DFT results

Formula & Space group & System & Theory & Remark & Result \\
\hline
amorphous oxide with a metal composition of In:Ga:Zn = 1:1:4 & - & In atom (bonded to 5 O; 3.93 Å from the defect) at interstitial H (charge -1; as H on metal; nearest metals Ga at 1.5 Å, Ga at 2.3 Å, Zn at 2.5 Å, Zn at 3.0 Å and Ga at 3.1 Å) & r²SCAN & such values missed their lab check, which had only other elements; a learned potential made the glass; usually not the lowest form at this charge & C_Q (e²qQ/h) of ¹¹⁵In 61 MHz; quadrupolar asymmetry 0.64 \\
the reaction Ta(CH3C(CH2)CH3)F4* → TaF4* + CH3C(CH2)CH3* on Al-terminated Al3Ta(110) & - & - & harmonic transition-state theory on optB88-vdW//rev-vdW-DF2 & the same calculation in rev-vdW-DF2 missed its lab check on barriers; the barrier may be too low, as DFT didn't follow the whole path & log10 of the forward rate coefficient in s⁻¹ at 200 °C 4.5; log10 of the forward rate coefficient in s⁻¹ at 300 °C 6.0; log10 of the forward rate coefficient in s⁻¹ at 400 °C 7.1; log10 k$_b$ (s⁻¹ per site, unit coverages) at 300 °C 4.4 \\
SiO$_2$ & P3$_1$21, No. 152 & alpha-quartz form, [10$\bar{1}$$\bar{1}$] tensile test, cell otherwise relaxed & RPBE & the structure may change to another form before the highest stress; the indices depend on the axes' setting, which may be turned 180° about c from the usual one & true stress at 2.1% tensile strain 1.85 GPa; true stress at 2.5% tensile strain 2.27 GPa; true stress at 3.8% tensile strain 3.97 GPa; true stress at 5% tensile strain 5.93 GPa; true stress at 7.5% tensile strain 10.3 GPa; true stress at 10% tensile strain 14.9 GPa \\
Hf-substituted rutile TiO$_2$ (1 Hf_Ti per 8-f.u. cell) & - & (110) film clamped to the lattice of IrO2, space group Imm2 & r²SCAN+rVV10 & not checked against measurements; functionals give different space groups; for one orientation of the dopants & calculated VBM–CBM gap 2.49 eV \\
reaction of adsorbed Ti(NH$_3$)Br$_4$ to give adsorbed Ti(HBr)(NH$_2$)Br$_3$ on a slab of TiN(100) terminated by N/Ti & - & - & optB88-vdW//rev-vdW-DF2 & the same calculation in rev-vdW-DF2 missed its lab check; further bonds break past the saddle & intrinsic activation energy of the surface step, from the adsorbed reactant 1.49 eV \\
In-Zn-O in the amorphous phase (In:Zn at. ratio 1:1) & - & O atom (bonded to 2 In and 2 Zn at 1.95 to 2.17 Å), undefected host, quenched structure no. 2 & LAK on r²SCAN geometries & such values missed their lab check; a learned potential made the glass & oxygen-17 quadrupolar coupling C_Q 1.73 MHz \\
amorphous Al2O3 with 7.2 OH per nm² & - & MoCl5 adsorbed on a full inhibitor layer of 1-octanethiol (bound by OctSH + OH* → C8H17S* + H2O; 4.5 per nm²), 1.11 nm² cell, gas at 10 Pa & transition-state theory on rev-vdW-DF2//r²SCAN+rVV10 & not checked against measurements; one patch of a glass that a learned potential made; the slab has a lower form; with estimated vibrations & lg θ$_{eq}$ for molecular adsorption at 400 °C, with no reactions considered -10.2 \\
O-site vacancy in 3:1 In:Ga amorphous oxide (cation atomic ratio) & - & - & r²SCAN + transition-state theory & a learned potential made the glass; not checked against measurements & standard deviation among samples of the activation energy of the defect diffusivity D, charge +2, 100 to 400 °C 0.14 eV \\